DFT results

ωB97M-V//r2SCAN+rVV10 predicts that the etch reaction ZrF4(s) + 4 iPrOH(g) → Zr(OiPr)4(g) + 4 HF(g) of crystalline ZrF4 (C2/c) (remark: only r2SCAN+rVV10 has a lab check's verdict) has an overall reaction energy per atom removed of 4.33 eV.